DFT results

[r2SCAN+rVV10] Y5GeTe5 (C2/m, #12): σ_abs/V for a small spherical nanoparticle in water at λ = 400–700 nm = 9.4 μm²/μm³, σ_abs/V for a small spherical nanoparticle in water at λ = 700–1350 nm = 3.9 μm²/μm³
[r2SCAN meta-GGA] Sc2Hf5Zr4 (C2/m, #12): σ_abs/V for a small spherical nanoparticle in water at λ = 400–700 nm = 18 μm²/μm³, σ_abs/V for a small spherical nanoparticle in water at λ = 700–1350 nm = 5.0 μm²/μm³
[r2SCAN+rVV10] InSb2Se3 (P-3m1, #164): σ_abs/V for a small spherical nanoparticle in water at λ = 400–700 nm = 7.8 μm²/μm³, σ_abs/V for a small spherical nanoparticle in water at λ = 700–1350 nm = 2.0 μm²/μm³
[r2SCAN meta-GGA] Dy2Pd2Pb (P4/mbm): σ_abs/V for a small spherical nanoparticle in water at λ = 400–700 nm = 15 μm²/μm³, σ_abs/V for a small spherical nanoparticle in water at λ = 700–1350 nm = 6.1 μm²/μm³
[r2SCAN meta-GGA] Sr3Mg2Ag4 (C2/m, #12): σ_abs/V for a small spherical nanoparticle in water at λ = 400–700 nm = 39 μm²/μm³, σ_abs/V for a small spherical nanoparticle in water at λ = 700–1350 nm = 4.5 μm²/μm³
[r2SCAN meta-GGA] TbAgSn (P6_3mc, #186): σ_abs/V for a small spherical nanoparticle in water at λ = 400–700 nm = 13 μm²/μm³, σ_abs/V for a small spherical nanoparticle in water at λ = 700–1350 nm = 2.7 μm²/μm³
[r2SCAN meta-GGA] Fe7Co (Immm): σ_abs/V for a small spherical nanoparticle in water at λ = 400–700 nm = 15 μm²/μm³, σ_abs/V for a small spherical nanoparticle in water at λ = 700–1350 nm = 6.1 μm²/μm³
[r2SCAN meta-GGA] Zr6AuTe2 (P-62m, #189): σ_abs/V for a small spherical nanoparticle in water at λ = 400–700 nm = 15 μm²/μm³, σ_abs/V for a small spherical nanoparticle in water at λ = 700–1350 nm = 4.5 μm²/μm³
[r2SCAN meta-GGA] La2Ni4Ga3Ge (P-4m2, #115): σ_abs/V for a small spherical nanoparticle in water at λ = 400–700 nm = 22 μm²/μm³, σ_abs/V for a small spherical nanoparticle in water at λ = 700–1350 nm = 5.8 μm²/μm³
[r2SCAN meta-GGA] Ba5Al5Sn (P-6m2, #187): σ_abs/V for a small spherical nanoparticle in water at λ = 400–700 nm = 15 μm²/μm³, σ_abs/V for a small spherical nanoparticle in water at λ = 700–1350 nm = 5.0 μm²/μm³
[r2SCAN meta-GGA] TiVAl6 (P4/mmm, #123): σ_abs/V for a small spherical nanoparticle in water at λ = 400–700 nm = 13 μm²/μm³, σ_abs/V for a small spherical nanoparticle in water at λ = 700–1350 nm = 6.0 μm²/μm³
[r2SCAN meta-GGA] La4Pt3Ga16 (P4/mmm): σ_abs/V for a small spherical nanoparticle in water at λ = 400–700 nm = 12 μm²/μm³, σ_abs/V for a small spherical nanoparticle in water at λ = 700–1350 nm = 3.6 μm²/μm³